Simulation summary

According to GGA-PBEsol, the (100) surface of BaSr3Pd (I4mm) (6.0 Å film) has a density of states within about 0.2 eV of the Fermi level of 0.719 states/eV per atom.

At the HISS level, the (110) surface of Ti2MoSb (P4/mmm) (12.0 Å film) shows a density of states within about 0.2 eV of the Fermi level of 0.383 states/eV per atom.

According to HSE06, the (11-20) surface of LaPdAuIn (R3m) (9.4 Å film) has a density of states within about 0.2 eV of the Fermi level of 0.456 states/eV per atom.

At the r²SCAN level, trigonal Sc2C (P-3m1, No. 164) shows a density of states within about 0.2 eV of the Fermi level of 0.776 states/eV per atom and a mean Fermi velocity of 2.203 10⁵ m/s.

According to TM, Ta2Rh2In (I4/mmm) has a density of states within about 0.2 eV of the Fermi level of 0.714 states/eV per atom.

At the HSE06 level, the (100) tetragonal MoCoNi2Si5 surface (I-4m2, No. 119) (7.5 Å film) shows a density of states within about 0.2 eV of the Fermi level of 0.277 states/eV per atom.

At the HSE12s level, the (110) tetragonal TiVCrMn surface (P4mm, No. 99) (10.2 Å film) (remark: doubtful: a missing or small moment may come from starting with too little spin, or none) shows a density of states within about 0.2 eV of the Fermi level of 0.731 states/eV per atom.

According to HSE12, Nb4VIr5 (P4/mmm) has a density of states within about 0.2 eV of the Fermi level of 0.625 states/eV per atom.

At the HSEsol level, the (0001) hexagonal MnPt3 surface (P6_3/mmc, No. 194) (6.8 Å film) shows a density of states within about 0.2 eV of the Fermi level of 0.372 states/eV per atom, a spin polarisation near the Fermi level of 8.18 % and a largest spin moment on one atom of 4.448 μB.

According to r²SCAN, orthorhombic Zr2MoSi6 (C222, No. 21) has a density of states within about 0.2 eV of the Fermi level of 0.240 states/eV per atom.

At the r²SCAN level, the (010) orthorhombic Ag2NiGaF8 surface (Cmmm, No. 65) (3.7 Å film) shows a density of states within about 0.2 eV of the Fermi level of 0.303 states/eV per atom and a largest spin moment on one atom of 1.496 μB.

According to v2-sregTM, the (001) surface of Au2SnBi (Pmmn) (7.8 Å film) has a density of states within about 0.2 eV of the Fermi level of 0.404 states/eV per atom.

At the HSE06 level, the (001) tetragonal NaPoSe2 surface (I4_1/amd, No. 141) (11.9 Å film) shows a density of states within about 0.2 eV of the Fermi level of 0.179 states/eV per atom.

According to r²SCAN, the (11-20) trigonal BaLaZn2Si2 surface (P-3m1, No. 164) (4.2 Å film) has a density of states within about 0.2 eV of the Fermi level of 0.798 states/eV per atom.

At the HSE06 level, hexagonal Y3RhIn2Al3 (P-62m, No. 189) (remark: doubtful) shows a density of states within about 0.2 eV of the Fermi level of 0.308 states/eV per atom.

According to LDA, the (101) tetragonal Zr2BiO2 surface (I4/mmm, No. 139) (3.5 Å film) has a density of states within about 0.2 eV of the Fermi level of 0.388 states/eV per atom.

According to HSE06, the (11-20) surface of IrO3 (R-3c) (12.0 Å film) has a density of states within about 0.2 eV of the Fermi level of 0.334 states/eV per atom.

According to BLYP, the (11-20) rhombohedral HfV3C4 surface (R-3m, No. 166) (7.5 Å film) has a density of states within about 0.2 eV of the Fermi level of 0.477 states/eV per atom.

At the r²SCAN level, the (110) orthorhombic Ni2AgCu5 surface (Pmm2, No. 25) (4.2 Å film) shows a density of states within about 0.2 eV of the Fermi level of 0.842 states/eV per atom.

At the r²SCAN+rVV10 level, the (110) cubic MgHfNiZn surface (F-43m, No. 216) (11.1 Å film) shows a density of states within about 0.2 eV of the Fermi level of 0.521 states/eV per atom.

At the HSE06 level, a (100) surface slab of Rh3Pt7 (about 14 Å thick ({110} on the underlying cubic axes), with Au for the outermost Pt) shows a density of states within about 0.2 eV of the Fermi level of 1.017 states/eV per atom.

According to GGA-PBEsol, the (11-20) surface of PdNi7 (R-3m) (6.3 Å film) has a density of states within about 0.2 eV of the Fermi level of 1.744 states/eV per atom, a spin polarisation near the Fermi level of -77.01 % and a largest spin moment on one atom of 0.846 μB.

According to MS-PBEl, the (100) monoclinic AgIn surface (P2_1/m, No. 11) (13.0 Å film) has a density of states within about 0.2 eV of the Fermi level of 0.331 states/eV per atom.

At the r²SCAN level, orthorhombic BiSb3Te6 (Imm2, No. 44) shows a density of states within about 0.2 eV of the Fermi level of 0.636 states/eV per atom.

At the GGA-PBEsol level, the (110) tetragonal VMn5Ga4 surface (P4/mmm, No. 123) (6.0 Å film) (remark: doubtful) shows a density of states within about 0.2 eV of the Fermi level of 0.766 states/eV per atom, a spin polarisation near the Fermi level of -28.93 % and a largest spin moment on one atom of 3.164 μB.

At the HSE06 level, the (10-11) hexagonal Au3Cu surface (P6_3/mmc, No. 194) (10.1 Å film) shows a density of states within about 0.2 eV of the Fermi level of 0.210 states/eV per atom.

At the r²SCAN level, the (110) tetragonal Sc4PS4 surface (I4/m, No. 87) (17.3 Å film) shows a density of states within about 0.2 eV of the Fermi level of 0.309 states/eV per atom.

According to r²SCAN, AuAg3 (C2/m) has a density of states within about 0.2 eV of the Fermi level of 0.236 states/eV per atom and a mean Fermi velocity of 12.97 10⁵ m/s.

According to HSEsol, the (010) surface of MnFe3Co (Imm2) (3.5 Å film) has a density of states within about 0.2 eV of the Fermi level of 0.207 states/eV per atom and a spin polarisation near the Fermi level of 34.08 %.

At the HSE06 level, a (100) surface slab of HfRhPtIn (about 8 Å thick, with Tl for the outermost In) shows a density of states within about 0.2 eV of the Fermi level of 0.496 states/eV per atom.

According to r²SCAN, hexagonal Sc6RuGe2 (P-62m, No. 189) has a density of states within about 0.2 eV of the Fermi level of 0.780 states/eV per atom.

According to GGA-PBEsol, the (010) orthorhombic TiNbRu3Al surface (Amm2, No. 38) (4.3 Å film) has a density of states within about 0.2 eV of the Fermi level of 0.699 states/eV per atom.